Simulation summary

At the DFT-PBEsol level, Ga3AlSeTe2S3 (Cm) shows a heat of formation of -0.5 eV atom⁻¹.